According to PBE, Ti2MoFe (P2/m) has an energy of formation of -0.06 eV/atom. According to PBE, Dy2CoSi2 (No. 12) has an energy of formation of -0.76 eV/atom.